{"compound": "ZnBr2·2H2O", "space_group": "Immm", "method": "HSE", "calculated band gap [eV]": 5.0}
{"compound": "Mn5Sb4", "space_group": "P-6m2", "method": "r²SCAN", "states at the Fermi level per eV per atom of its element (Mn 3d)": 0.66, "states at the Fermi level per eV per atom of its element (Sb 5s)": 0.030, "states at the Fermi level per eV per atom of its element (Sb 5p)": 0.31}
{"compound": "La6CoPd3", "space_group": "P21/c", "method": "r²SCAN", "states at the Fermi level per eV per atom of its element (La 5d)": 1.09, "states at the Fermi level per eV per atom of its element (La 4f)": 0.10, "states at the Fermi level per eV per atom of its element (Co 3d)": 0.30, "states at the Fermi level per eV per atom of its element (Pd 4d)": 0.088}
{"compound": "Ca4N2Se", "space_group": "Cmcm", "method": "r²SCAN", "hole mass (along a) [m_e]": 0.64, "hole mass (along b) [m_e]": 3.9, "hole mass (along c) [m_e]": 5.2}
{"compound": "KCaCrBr6", "space_group": "P-31c", "method": "r2SCAN+U+rVV10 shifted to the HSE06 gap", "refractive index at 589 nm (across c)": 1.90, "refractive index at 589 nm (along c)": 1.88}
{"compound": "C9H15NO", "space_group": "P21", "method": "r2SCAN+rVV10", "calculated least direct gap [eV]": 5.24}
{"compound": "CaLaIn2", "space_group": "P4/mmm", "method": "r²SCAN", "interband ε2 (3 eV)": 7.5, "interband ε2 (5 eV)": 5.4}
{"compound": "ordered Hf1.5Ti0.5Zn", "space_group": "P4/mmm", "method": "r²SCAN", "states at Fermi level with spin-orbit coupling [per eV per atom]": 0.63, "cohesive energy with spin-orbit coupling [eV/atom]": 4.43}